Computed values

When a free-standing 0.87 nm diameter [2-1-10] nanowire of Co (P63/mmc) (14 atoms per repeat) is calculated with GGA-PBEsol, the fractional coordination loss 1 − ⟨Z⟩/Z_bulk of the ideal cut (neighbors within 2.92 Å) is 25 % and the undercoordinated atom fraction (as cut, before relaxation) is 71 %.